Calculated properties

Au4Ag2ZnCd (space group I4/mmm) / HSE03 / calculated band gap 0.0 eV
SrPbF4 (space group R-3m), on the lattice of SrCaF4 / HSE12 / calculated band gap 6.1 eV
MgZrIrIn (space group F-43m), (001) plane strained biaxially by -1.5% / PBEsol / calculated band gap 0.7 eV
Ti2Nb2VN5 (space group P3m1) / HISS / calculated band gap 0.0 eV
Y2ScInN4 (space group Pmm2), -3.6% uniaxial strain along [001] / PBEsol / calculated band gap 0.6 eV
Si2STeSe2 (space group Cm) / LDA (remark: doubtful: it relaxed to a cell whose proportions differ from the given one's by over 8%) / calculated band gap 1.1 eV
AlNbO4 (space group I-4m2), (001) plane strained biaxially by +2% / HSE06 / calculated band gap 3.1 eV
Sc2Se2O6ClF (space group Pm) / mBJ / calculated band gap 4.7 eV
ordered MgSe0.25Te0.75 (space group Cmmm) / r2SCAN+SOC / calculated band gap 0.6 eV
CdSc4Zr (space group P4/mmm) / vdW-DF2 / calculated band gap 0.0 eV
α-NbPd3 / HSE06 / calculated band gap 0.0 eV
Ge3Pb3C2 (space group Pmm2) / r²SCAN / calculated band gap 0.0 eV